{"compound": "Y5Ni2Bi", "space_group": "I4/mcm, #140", "method": "PET-OMat-S (machine-learned potential)", "volume [Å³ per atom]": 25.2}
{"compound": "Zr3C2", "space_group": "P63/mmc, #194", "system": "under 8 GPa", "method": "DFT-LDA", "volume [Å³ per atom]": 14.3}